{"formula": "Na3CdIn2O6", "sg": "C2/m", "xc": "r2SCAN meta-GGA", "formation energy [eV per atom]": -1.62}
{"formula": "AsBaHSr", "sg": "P6₃mc", "xc": "r²SCAN+rVV10", "distance to the next valence band [eV]": 0.01}
{"formula": "LiTlPu₂O₈ (lithium thallium plutonium oxide)", "sg": "Cmmm", "xc": "r2SCAN meta-GGA", "nearest neighbours (Pu–O) [Å]": 1.86, "nearest neighbours (Tl–O) [Å]": 2.04, "nearest neighbours (Li–O) [Å]": 2.06}
{"formula": "ZnMnF₆ (zinc manganese fluoride)", "sg": "R3̄", "xc": "HSE06 hybrid DFT", "calculated least direct gap [eV]": 4.82}
{"formula": "O₅Se₂Yb₂Zr₂", "sg": "I4/mmm", "xc": "r2SCAN meta-GGA", "energy above hull [meV/atom]": 91, "cohesive energy [eV/atom]": 6.22, "density [g/cm³]": 6.72, "formation energy with spin-orbit coupling [eV/atom]": -3.085}
{"formula": "ScW₂Tc₃ intermetallic", "sg": "P4/mmm", "xc": "r2SCAN meta-GGA", "plasma frequency [eV]": 3.80, "rms Fermi velocity [×10⁵ m/s]": 5.33, "resistivity times mean free path [×10⁻¹⁶ Ω m²]": 20.0, "lowest plasma frequency [eV]": 3.07, "highest plasma frequency [eV]": 4.11, "resistivity times mean free path along best axis [×10⁻¹⁶ Ω m²]": 17.5}
{"formula": "La4Bi2SbSe", "sg": "P2/m", "xc": "r²SCAN+rVV10", "plasma frequency [eV]": 3.05, "rms Fermi velocity [×10⁵ m/s]": 6.29, "resistivity times mean free path [×10⁻¹⁶ Ω m²]": 33.4, "lowest plasma frequency [eV]": 3.00, "highest plasma frequency [eV]": 3.09, "resistivity times mean free path along best axis [×10⁻¹⁶ Ω m²]": 32.5}
{"formula": "CaO2", "sg": "Pna21", "xc": "HSE06 hybrid DFT", "calculated least direct gap [eV]": 5.85, "calculated band gap with spin-orbit coupling [eV]": 5.82}
{"formula": "ZrRhIrIn intermetallic", "sg": "I4̄m2", "xc": "r2SCAN meta-GGA", "permittivity at 633 nm (ε1)": 12, "permittivity at 633 nm (ε2)": 23}
{"formula": "Ti₃V₃Pd₂ intermetallic", "sg": "Pmm2", "xc": "r2SCAN meta-GGA", "nearest neighbours (Ti–V) [Å]": 2.42, "nearest neighbours (V–V) [Å]": 2.43, "nearest neighbours (Ti–Ti) [Å]": 2.44, "nearest neighbours (Ti–Pd) [Å]": 2.72}
{"formula": "AuBi₂Se (gold bismuth selenide)", "sg": "R3̄m", "xc": "r²SCAN+rVV10", "resistivity times mean free path along worst axis [×10⁻¹⁶ Ω m²]": 10.1}
{"formula": "La₂YScSe₆ (lanthanum yttrium scandium selenide)", "sg": "P2₁/c", "xc": "r²SCAN+rVV10", "band centre from the valence band top (filled shells, Se 4p) [eV]": -2.07}